[r2SCAN] wurtzite zinc oxide (P63mc, no. 186), pair made of a H interstitial defect and a H interstitial defect, charge 0, C3v symmetry, local vibrational mode: the highest of 3, mainly a stretch of H-H: harmonic isotopic wavenumber shift for H → D substitution at both H sites of the defect = -1253.9 cm^-1, harmonic isotopic frequency ratio ω_H/ωD (D substituted at both H sites of the defect) = 1.414
[PBE0-D3(BJ) on r2SCAN+rVV10 geometries] amorphous Al2O3, reaction Al-O + H2 → Al-H + H-O of one molecule with one Al-O bond, at one 1.72 Å bond picked for a low transition state, with the attacked Al bonded to 4 O, and the leaving O to 3 Al at angles of 127° and 148° to the bond (remark: the same calculation in r2SCAN+rVV10 missed its lab check on reaction energies; a learned potential made the glass; other bonds change too; the search is unsure in glasses with a metal; the attacked bond doesn't fully break; includes a lasting rearrangement of the glass): reaction energy relative to the gas-phase molecule and the pristine glass (negative = exothermic) = 0.54 eV
[PBEsol] ZrO2:Sn (polar orthorhombic, Pca2_1) with Sn on 6.25% of cation sites and 3.12% of O sites vacant, the vacancies uncompensated, cell and ions relaxed to zero stress, single Zr30Sn2O62 SQS cell (remark: not checked against measurements): Hill bulk modulus, BH = 181 GPa, modulus of rigidity (Hill average) = 92 GPa
[r2SCAN with HSE06 band edges] calcium fluoride (CaF2) (Fm-3m, no. 225), Ru interstitial defect (remark: a lower state may be missing; less sure for a partly filled d or f shell; a charge may not be stable; an unsure finite-size correction; the host's gap may be too narrow): transition level (4−/3−) above Ev = 9.25 eV, transition level (4−/3−) below Ec = 0.19 eV